Computed values

Task: estimate the r²SCAN with HSE06 band edges result for Cr on Ce's site in ceria (CeO2) (Fm-3m) (in the growth that favours it most, with chemical potentials relative to the elements of -4.49 eV for Cr and -8.97 eV for Ce) (remark: a lower state may be missing; not checked against measurements).
Answer: E_form at the VBM (q = -2) 9.29 eV

Q: What does r2SCAN give for the complex formed by fluorine on the nitrogen site and zinc on the gallium site (F_N–Zn_Ga) in wurtzite gallium nitride (charge +1, atom: Zn with 3 N at 1.94 to 1.95 Å and 1 F at 2.43 Å, part of the defect)?
A: The net Bader charge on Zn in the ground state is 1.08 e.

Task: estimate the r²SCAN ΔSCF on r²SCAN+rVV10 geometries result for an N atom (in C8H24N4Ta; bonded to 2 C and Ta, and to Ge of the surface) of the adsorbed product of the step Ta(NMe2)5 → Ta(NMe2)4* + NMe2* on clean (100) surface of germanium with p(2×2) ordering of buckled dimers (coverage 0.78 per nm²) (remark: not checked against measurements; the product may have lower forms).
Answer: N 1s BE shift, ref. N bonded to 2 C and Ta in gaseous Ta(NMe2)5, averaged over 5 such atoms 1.44 eV, ΔBE_initial(N 1s) vs. N bonded to 2 C and Ta in gas-phase Ta(NMe2)5, 5-atom mean 3.36 eV and relaxation contribution to the N 1s BE shift relative to N bonded to 2 C and Ta in the free Ta(NMe2)5 molecule, a mean over 5 such atoms -1.92 eV

Task: estimate the r2SCAN result for substitutional Tl on the Si site at the interstitial-type Frank partial dislocation in silicon (Si) (Fd-3m, #227) (Burgers vector 1/3⟨111⟩, line along ⟨110⟩, fault plane (111), core structure: 5/7 ring, with every atom fourfold, one defect per 15.4 Å of line).
Answer: shortest interatomic distance to Tl at the core in charge state +1 2.58 Å, Löwdin charge on Tl at the dislocation core in charge state +1 0.07 e, distance of the lowest-energy site from the dislocation core centre, charge state +1 2.5 Å and excess Voronoi volume of its most stable site in the clean dislocation core, for charge state +1 5.0 %

Q: What does r2SCAN give for germanium (space group Fd-3m) substitutionally doped with lead to 3.4×10²⁰ atoms/cm³ (0.781 atomic percent) (periodic array of neutral dopants, at the undoped r2SCAN lattice, site symmetry -43m) (remark: not checked against measurements)?
A: The average Pb nearest-neighbor distance is 2.632 Å, the shift of Pb away from its nominal lattice site is 0.00 Å and the mean NN distance dNN of the replaced atom (undoped host) is 2.458 Å.

Task: estimate the r²SCAN+rVV10 result for polar orthorhombic (Pca21) ZrO2 with La on 6.25% of the cation sites and W on 3.12% of the cation sites (stress-free, one quasi-random Zr29La2WO64 cell, uniform polarization reversal with oxygen crossing the cation planes, through Pbcm).
Answer: anion switching displacement relative to the cations (mean) 0.717 Å and average dynamical charge per anion along the switching path -2.02 e

Q: What does PBE0-D3(BJ)//ωB97X-D3(BJ) give for the pre-reactive complex for the protonolysis reaction W(OH)Br4 + H2O → W(OH)2Br3 + HBr in the gas phase (doublet) (remark: not checked against measurements; strong spin-orbit coupling is left out)?
A: The H_rel (298 K, separated reactants as zero) is -62.3 kJ mol⁻¹.

Q: What does r²SCAN+rVV10 give for the band of the O-H stretch of hydrogen-bonded OH bonded to Hf and Si (one mode per cell) at the reacting site before the step O-HfBr3* + H → O-HfBr2* + HBr (earlier: HfBr4 binds at O-H and loses Br as HBr) on α-cristobalite SiO2(101) slab bearing 4.9 single silanols (≡Si-OH) per square nanometer of surface (1.6 nm² cell)?
A: The mean bond length ⟨r⟩ of the stretching bonds is 0.979 Å, the longitudinal Cartesian force constant between the bonded atoms is 42.4 eV/Å² and the HB length (H...O) is 2.11 Å.

Q: What does r²SCAN+rVV10 give for a surface Ru atom (bonded to 9 Ru, and to Cl of the adsorbate; level with the adsorbate-free surface's top heavy atom; one of 2 alike) beside intact adsorbed SiMe2Cl2 on adsorbate-free Ru(0001) (coverage 0.99 per nm²) (remark: at best metastable, as a reacted form is lower)?
A: The length of the shortest ruthenium–ruthenium bond is 2.60 Å, the largest bond length d(Ru–Ru) is 2.74 Å and the d(Ru–Cl_ads) is 2.62 Å.

Q: What does one-shot HSE06 on r²SCAN+rVV10 orbitals and geometries give for a T-phase (P42/nmc) ZrO2 (101) film with 6 layers of metal ions and vacuum on both sides (indexed on a 3.6 × 3.6 × 5.2 Å cell, with 2 H2O taken up on each face, doped with 1 La for Zr and 1 interstitial H per 45 Å² cell, dopants in the second cation layer) (remark: not checked against measurements)?
A: The doping reaction energy (reactants: H2O and hexagonal La2O3, by-product: monoclinic ZrO2) is -0.391 eV per La.

Task: estimate the RPBE//r²SCAN+rVV10 result for the reaction HBr(g) → HBr(surface, split or whole) on HBr-covered GaAs(110) (6.7 HBr/nm², initially bare) (1.35 nm² cell) (remark: r2SCAN+rVV10 missed its lab check on metals; a rebuilt layer, which a real surface needn't reach).
Answer: average reaction energy from zero to this coverage -0.59 eV and average reaction energy from 4.4 per nm² to this coverage 0.03 eV

Q: What does rev-vdW-DF2//r²SCAN+rVV10 give for the removal of one surface atom as SiBr(g) on initially bare 4H-SiC(11-20), after adsorbing 0.9 HBr per nm² (1.07 nm² cell) (remark: not checked against measurements; an upper bound)?
A: The minimum removal energy over the sites sampled, any ligands coming from the surface is 8.16 eV.

Task: estimate the r²SCAN+rVV10//rev-vdW-DF2 result for the surface reaction SiH2I2_ad → SiH2I_ad + I_ad on Si-terminated Mo3Si(110) in the presence of 7.4 coadsorbed Br per nm² (1.35 nm² cell) (remark: the same calculation in rev-vdW-DF2 missed its lab check on clean surfaces' barriers; the layer rearranges into a higher form than its reference, and a lower one may exist; any barrier to entering the layer is left out).
Answer: energy of the activated complex relative to the reactant in the gas phase 1.38 eV

Q: What does transition-state theory on rev-vdW-DF2 on r²SCAN+rVV10 geometries give for one chlorine atom on suspended monolayer 1H-WS2 with a single top-side sulfur vacancy (remark: not checked against measurements; bonds of the sheet break open; the atom probably desorbs more easily than it passes; rough, by a factor of ten or more; no tunnelling)?
A: The log10 of the rate of crossing the barrier through the sheet in s⁻¹, from where it lands from above, 25 °C is -112.7 and the log10 of the rate of crossing the barrier through the sheet in s⁻¹, from where it lands from above, 400 °C is -42.8.

Task: estimate the CCSD(T)//ωB97X-D3(BJ) result for the gas-phase dissociative ionization e⁻ + MgCp(NHMe) → Mg(NHMe) + Cp⁺ + 2 e⁻ (remark: not checked against measurements).
Answer: Eth (thermochemical, 0 K) 12.04 eV

Task: estimate the PBEsol on r²SCAN geometries result for Ru-site Sn in amorphous Ru70Ta30 (mean over sites) (remark: not checked against measurements; a learned potential made the glass; sites were chosen for an easy hop of the host's atom).
Answer: Eb(solute–V_Ru), neighbouring pair, positive for attraction 0.73 eV